Computed values

- InGaZnO4 (amorphous, low density, 5.53 g/cm³), H atom (of a hydroxyl; nearest O at 0.967 and 2.52 Å; its O has In at 2.18 Å (which has 6 O), In at 2.25 Å (6 O)) at interstitial H (charge +1; as a hydroxyl; nearest metals In at 2.7 Å, In at 2.8 Å, In at 3.0 Å, Ga at 3.2 Å and Ga at 3.3 Å): HSE06 on r2SCAN geometries (remark: such values missed their lab check, which had only other elements; a learned potential made the glass; includes a lasting rearrangement of the glass) quadrupole coupling C_Q of ²H 0.304 MHz, field-gradient asymmetry η 0.02